Calculated properties

An O monovacancy neighboring substitutional La on the Hf site in monoclinic HfO₂ [P2₁/c, No. 14] (charge -2, spin 1/2, on the O site with 3 Hf at a mean 2.08 Å, about C1 symmetry, nucleus: Hf with 6 O at 2.13 to 2.44 Å, with the most spin) was studied in r²SCAN on HSE06 geometries (remark: hardly checked against measurements for such a metal; the orbital term is left out, and may be large; the isotropic part lacks core polarization), where its isotropic ¹⁷⁷Hf hyperfine coupling a equals 112 MHz and its axial ¹⁷⁷Hf hyperfine coupling b (A∥ = a + 2b) equals -7.63 MHz.